Simulation summary

HSE06 predicts that VTaC2 (P4mm) (remark: doubtful: it includes the strain energy of another functional's geometry) has a formation energy of -0.6 eV per atom. HSE06 gives wurtzite GaP (P63mc) (remark: doubtful: it includes the strain energy of another functional's geometry) a formation energy of -0.5 eV per atom. In the lab, GaP (sphalerite, F-43m) shows a formation enthalpy of -24.4 kcal/mol, or -0.529 eV/atom (298 K, dissociation pressure). HSE06 predicts that In3Al3As2N3Sb (Cm) (remark: doubtful: it includes the strain energy of another functional's geometry) has a formation energy of -0.2 eV per atom. LDA predicts that ordered InP0.75Sb0.25 (P3m1) has a formation energy of -0.1 eV per atom. r2SCAN predicts that MgZn7S8 (P3m1) has a formation energy of -1.1 eV per atom. SOGGA gives TaWMo2C4 (P3m1) a formation energy of -0.2 eV per atom. r2SCAN predicts that Cd6SeTe5 (Pmm2) has a formation energy of -0.6 eV per atom. LAK predicts that Mg6S5Se (C2/m) (remark: doubtful: it includes the strain energy of another functional's geometry) has a formation energy of -1.6 eV per atom. MS0 predicts that Mg4AuCu3 (P4/mmm) (remark: doubtful: it includes the strain energy of another functional's geometry) has a formation energy of -0.3 eV per atom. r2SCAN gives BaReN3 (Cmcm) a formation energy of -0.4 eV per atom. PET-OMAD-S+D3(BJ) (machine-learned potential) predicts that Ga2Al2As3Sb (C2) has a formation energy of -0.2 eV per atom. PBEsol gives tetragonal LaVO4 a formation energy of -3.1 eV per atom.